Computed values

Ba2F2ICl (P4mm) was studied in SevenNet-l3i5 (machine-learned potential) (remark: doubtful: the cell and its end members may not have kept one structure), where its mixing energy relative to BaFI and BaFCl in the P4/nmm structure equals 13.52 meV per atom.